Computed values

compound; system; theory; remark; ideal tensile strength (the highest normal stress) [GPa]
Cd substituting for Al at the Σ9 (221)[1-10] symmetric tilt grain boundary in fcc Al; one Cd atom per 0.48 nm² of boundary, pulled along its normal at 0 K with the lateral lattice held, 80-site bicrystal 5.6 Å across at its narrowest with boundaries 14 Å apart; RPBE; "not checked against measurements; a rearranged structure's, as its atoms slid first; usually a few % past an instability"; 6.2